Q: What does DFT (r2SCAN) give for Ag1 F3 Mg1 (space group Pnma, no. 62)?
A: The mean Bader basin volume (Ag) is 17.6 Å³, the mean Bader basin volume (Mg) is 4.4 Å³ and the mean Bader basin volume (F) is 12.5 Å³.

Task: estimate the r2SCAN+rVV10 result for Au1 Br3 Fr1 (space group I4/mmm, no. 139).
Answer: mean Bader basin volume (Fr) 43.1 Å³, mean Bader basin volume (Au) 21.5 Å³ and mean Bader basin volume (Br) 34.9 Å³

Task: estimate the DFT (r2SCAN) result for Pt1 Rh1 Zn1 Zr1 (space group I-4m2, no. 119).
Answer: mean Bader basin volume (Zr) 12.1 Å³, mean Bader basin volume (Rh) 18.0 Å³, mean Bader basin volume (Pt) 20.8 Å³ and mean Bader basin volume (Zn) 12.2 Å³

Task: estimate the DFT (r2SCAN) result for Ti2Mn2Ir2GaSi (space group P-4m2).
Answer: mean Bader basin volume (Ti) 8.7 Å³, mean Bader basin volume (Mn) 11.9 Å³, mean Bader basin volume (Ir) 20.4 Å³, mean Bader basin volume (Ga) 11.8 Å³ and mean Bader basin volume (Si) 11.7 Å³

Q: What does DFT (r2SCAN) give for Mg8 Pd2 Sn3 (space group Cmmm, no. 65)?
A: The mean Bader basin volume (Mg) is 8.1 Å³, the mean Bader basin volume (Pd) is 47.3 Å³ and the mean Bader basin volume (Sn) is 43.6 Å³.

Q: What does DFT (r2SCAN) give for Y2Pd3AuSn4 (space group P-4m2)?
A: The mean Bader basin volume (Y) is 17.9 Å³, the mean Bader basin volume (Pd) is 23.0 Å³, the mean Bader basin volume (Au) is 24.4 Å³ and the mean Bader basin volume (Sn) is 22.5 Å³.

Q: What does r2SCAN+rVV10 give for Cr2Ta2O11 (space group R-3m)?
A: The mean Bader basin volume (Cr) is 7.1 Å³, the mean Bader basin volume (Ta) is 9.1 Å³ and the mean Bader basin volume (O) is 15.9 Å³.

Q: What does DFT (r2SCAN) give for MoRhPd (space group I4mm)?
A: The mean Bader basin volume (Mo) is 13.2 Å³, the mean Bader basin volume (Rh) is 15.2 Å³ and the mean Bader basin volume (Pd) is 15.6 Å³.

Task: estimate the DFT (r2SCAN) result for BaPdAuGaSn (space group P4/nmm).
Answer: mean Bader basin volume (Ba) 25.5 Å³, mean Bader basin volume (Pd) 22.7 Å³, mean Bader basin volume (Au) 28.3 Å³, mean Bader basin volume (Ga) 16.7 Å³ and mean Bader basin volume (Sn) 24.7 Å³

Task: estimate the DFT (r2SCAN) result for Al1 Fe1 V1 (space group I4mm, no. 107).
Answer: mean Bader basin volume (V) 11.6 Å³, mean Bader basin volume (Fe) 15.7 Å³ and mean Bader basin volume (Al) 11.2 Å³

Q: What does r2SCAN+rVV10 give for Cl4 Sr1 Zn1 (space group I41/a, no. 88)?
A: The mean Bader basin volume (Sr) is 18.3 Å³, the mean Bader basin volume (Zn) is 11.7 Å³ and the mean Bader basin volume (Cl) is 29.8 Å³.

Task: estimate the DFT (r2SCAN) result for Ca2 Sc1 Se3 (space group Fddd, no. 70).
Answer: mean Bader basin volume (Ca) 13.6 Å³, mean Bader basin volume (Sc) 12.0 Å³ and mean Bader basin volume (Se) 34.5 Å³

Q: What does DFT (r2SCAN) give for Al1 O4 Rh1 (space group I41md, no. 109)?
A: The mean Bader basin volume (Al) is 3.2 Å³, the mean Bader basin volume (Rh) is 10.1 Å³ and the mean Bader basin volume (O) is 11.2 Å³.

Q: What does DFT (r2SCAN) give for As2 Au2 Ba1 (space group C2/m, no. 12)?
A: The mean Bader basin volume (Ba) is 26.2 Å³, the mean Bader basin volume (Au) is 25.0 Å³ and the mean Bader basin volume (As) is 22.9 Å³.

Task: estimate the DFT (r2SCAN) result for Pt1 Rh3 Zr4 (space group Pm, no. 6).
Answer: mean Bader basin volume (Zr) 13.8 Å³, mean Bader basin volume (Rh) 22.3 Å³ and mean Bader basin volume (Pt) 24.5 Å³

Task: estimate the DFT (r2SCAN) result for Co3Pt2 (space group Fdd2).
Answer: mean Bader basin volume (Co) 10.1 Å³ and mean Bader basin volume (Pt) 17.3 Å³

Q: What does r2SCAN+rVV10 give for C28H20N2 (space group P-1, no. 2)?
A: The mean Bader basin volume (C) is 10.6 Å³, the mean Bader basin volume (H) is 6.3 Å³ and the mean Bader basin volume (N) is 17.8 Å³.

Task: estimate the r2SCAN+rVV10 result for Am1 Cu1 Fr1 S3 (space group Cmcm, no. 63).
Answer: mean Bader basin volume (Fr) 40.0 Å³, mean Bader basin volume (Cu) 13.3 Å³, mean Bader basin volume (Am) 18.7 Å³ and mean Bader basin volume (S) 29.3 Å³

Task: estimate the DFT (r2SCAN) result for Ga1 Na6 P3 (space group P-1, no. 2).
Answer: mean Bader basin volume (Na) 10.6 Å³, mean Bader basin volume (Ga) 20.2 Å³ and mean Bader basin volume (P) 47.4 Å³

Q: What does DFT (r2SCAN) give for Au4 Ba5 Mg4 (space group I4/m, no. 87)?
A: The mean Bader basin volume (Ba) is 32.7 Å³, the mean Bader basin volume (Mg) is 12.3 Å³ and the mean Bader basin volume (Au) is 46.8 Å³.

Q: What does DFT (r2SCAN) give for RbNa6BiO6 (space group R-3m)?
A: The mean Bader basin volume (Rb) is 27.9 Å³, the mean Bader basin volume (Na) is 8.6 Å³, the mean Bader basin volume (Bi) is 13.6 Å³ and the mean Bader basin volume (O) is 18.8 Å³.

Q: What does DFT (r2SCAN) give for Au1 Ru2 Y5 (space group I4/mcm, no. 140)?
A: The mean Bader basin volume (Y) is 18.3 Å³, the mean Bader basin volume (Ru) is 31.2 Å³ and the mean Bader basin volume (Au) is 40.3 Å³.

Task: estimate the DFT (r2SCAN) result for Ag4 Cu1 (space group I4/mmm, no. 139).
Answer: mean Bader basin volume (Cu) 12.6 Å³ and mean Bader basin volume (Ag) 17.0 Å³

Q: What does DFT (r2SCAN) give for Ca2InAlS5 (space group Cmc21)?
A: The mean Bader basin volume (Ca) is 13.9 Å³, the mean Bader basin volume (In) is 15.0 Å³, the mean Bader basin volume (Al) is 5.0 Å³ and the mean Bader basin volume (S) is 29.3 Å³.

Q: What does DFT (r2SCAN) give for Ba2 Ge1 O6 Sc1 (space group Fm-3m, no. 225)?
A: The mean Bader basin volume (Ba) is 20.8 Å³, the mean Bader basin volume (Sc) is 8.3 Å³, the mean Bader basin volume (Ge) is 6.2 Å³ and the mean Bader basin volume (O) is 12.6 Å³.

Q: What does DFT (r2SCAN) give for Ge2 La1 Y1 Zn2 (space group P63/mmc, no. 194)?
A: The mean Bader basin volume (La) is 23.3 Å³, the mean Bader basin volume (Y) is 16.7 Å³, the mean Bader basin volume (Zn) is 18.3 Å³ and the mean Bader basin volume (Ge) is 26.8 Å³.

Task: estimate the DFT (r2SCAN) result for Ga1 Mn1 Pt3 (space group C2/c, no. 15).
Answer: mean Bader basin volume (Mn) 9.7 Å³, mean Bader basin volume (Pt) 18.0 Å³ and mean Bader basin volume (Ga) 10.7 Å³

Task: estimate the DFT (r2SCAN) result for Ag1 P2 Pd1 Sr2 (space group P-6m2, no. 187).
Answer: mean Bader basin volume (Sr) 18.6 Å³, mean Bader basin volume (Pd) 23.4 Å³, mean Bader basin volume (Ag) 22.7 Å³ and mean Bader basin volume (P) 26.4 Å³

Task: estimate the DFT (r2SCAN) result for C2 La6 N1 O3 (space group C2/m, no. 12).
Answer: mean Bader basin volume (La) 20.7 Å³, mean Bader basin volume (C) 19.3 Å³, mean Bader basin volume (O) 15.0 Å³ and mean Bader basin volume (N) 16.8 Å³

Q: What does DFT (r2SCAN) give for Ag1 Au3 Ba6 (space group P21/m, no. 11)?
A: The mean Bader basin volume (Ba) is 37.0 Å³, the mean Bader basin volume (Ag) is 51.1 Å³ and the mean Bader basin volume (Au) is 50.3 Å³.

Q: What does DFT (r2SCAN) give for La2Ir4Sn3Ge (space group P-4m2)?
A: The mean Bader basin volume (La) is 21.7 Å³, the mean Bader basin volume (Ir) is 24.3 Å³, the mean Bader basin volume (Sn) is 18.3 Å³ and the mean Bader basin volume (Ge) is 16.5 Å³.

Q: What does r2SCAN+rVV10 give for AgSb2F12 (silver(II) hexafluoroantimonate) (space group P-1, no. 2)?
A: The mean Bader basin volume (Ag) is 14.8 Å³, the mean Bader basin volume (Sb) is 8.3 Å³ and the mean Bader basin volume (F) is 14.5 Å³.